First-principles data

compound, functional, d_min (film–substrate) [Å], interfacial dipole [eV]
PrCd (100) (Pm-3m)/KN3 (001) (I4/mcm) interface, r2SCAN+rVV10, 2.29, -0.587